DFT results

cubic thorium(IV) sulfide (ThS2) (Fm-3m, No. 225), (311) face, 11.9 Å thick layer / EV93 / VBM depth below vacuum 5.19 eV
monoclinic Cs2In2As2O (C2/m, No. 12), (010) face, 6.5 Å thick layer / HSE06 / VBM depth below vacuum 4.16 eV
rhombohedral Ga2Al2NP3 (R3m, No. 160), (11-20) face, 3.7 Å thick layer / mBEEF / VBM depth below vacuum 6.24 eV
Cs2ThH2S4 (P-1), (110) surface, 9.8 Å film / optPBE-vdW / VBM depth below vacuum 4.78 eV
cubic calcium yttrium gold germanide (CaYAuGe) (F-43m, No. 216), (110) face, 5.0 Å thick layer / r²SCAN / VBM depth below vacuum 3.34 eV
Ag2HgGeS3Se (Cm), (010) surface, 4.0 Å film / rMS-RPBEl / VBM depth below vacuum 5.85 eV
tetragonal magnesium zinc oxide (Mg2ZnO3) (P4/nmm, No. 129), (100) face, 9.0 Å thick layer / HSE06 / VBM depth below vacuum 5.41 eV
monoclinic NaO2Cl (C2/c, No. 15), (100) face, 5.8 Å thick layer / r²SCAN / VBM depth below vacuum 5.53 eV
tetragonal Cd2ZnSeTe2 (I-4m2, No. 119), (100) face, 11.0 Å thick layer / HSE06 / VBM depth below vacuum 5.77 eV
trigonal Li2Nb2Se3S (P3m1, No. 156), (11-20) face, 8.6 Å thick layer / r²SCAN / VBM depth below vacuum 4.47 eV
orthorhombic cesium mercury gallium selenide (CsHg2GaSe4) (I222, No. 23), (001) face, 13.7 Å thick layer / PBEsol / VBM depth below vacuum 5.57 eV
monoclinic titanium(II) chloride (TiCl2) (C2/m, No. 12), 2D slab, 2L / HSE06+D3 / VBM depth below vacuum 5.14 eV